Computed values

PBEsol on HSE06 geometries gives a Fe atom occupying a Ga lattice site next to a B atom occupying a Ga lattice site in wurtzite GaN (charge 0, spin 5/2, about C1 symmetry, nucleus: Ga with 4 N at 1.95 to 1.96 Å, 3.22 Å from the atom with the most spin) a ⁶⁹Ga quadrupolar coupling constant CQ of -2.28 MHz and an integrated spin magnetization in the atom's Voronoi volume of 0.014 electrons.